First-principles data

When Pt2SnO6 (platinum tin oxide) [P-31m, no. 162] is calculated with HSE06, the calculated least direct gap is 2.11 eV.
We ran HSE06 on Al2InZnAs3Se [R3m, no. 160] and found that its calculated least direct gap is 1.47 eV, its calculated band gap with spin-orbit coupling is 1.34 eV, its density is 4.59 g/cm³ and its energy above competing phases is 26 meV/atom.
We ran HSE06 on xenon(II) fluoride [I4/mmm, no. 139] and found that its calculated least direct gap is 4.33 eV.
We ran r²SCAN+U on WMo2O6 (tungsten molybdenum oxide) [P42/mnm, no. 136] and found that its calculated least direct gap is 1.74 eV.
We ran HSE06 on chalcopyrite Ga0.5Al0.5As and found that its calculated least direct gap is 2.08 eV, its calculated band gap with spin-orbit coupling is 1.97 eV, its density is 4.46 g/cm³ and its energy above competing phases is 4 meV/atom.
We ran HSE06 on BaSr3Zn4Sn19 intermetallic [R3c, no. 161] and found that its calculated least direct gap is 0.63 eV.
When V2O9Se2 [P21/c, no. 14] is calculated with r2SCAN, the calculated least direct gap is 2.14 eV.
We ran HSE06 on HfBa2Si2O8 [P4bm, no. 100] and found that its calculated least direct gap is 6.08 eV and its calculated band gap with spin-orbit coupling is 5.99 eV.
When sodium orthotantalate [C2/c, no. 15] is calculated with HSE06, the calculated least direct gap is 6.43 eV.
We ran HSE06 on Mg6CdO7 [R-3m] and found that its calculated least direct gap is 2.85 eV, its density is 4.48 g/cm³ and its energy above competing phases is 31 meV/atom.
We ran r2SCAN on LaGaN2 [Cmcm] and found that its calculated least direct gap is 1.10 eV.
We ran HSE06 on copper tantalum telluride [P-43m, no. 215] and found that its calculated least direct gap is 2.28 eV and its calculated band gap with spin-orbit coupling is 1.66 eV.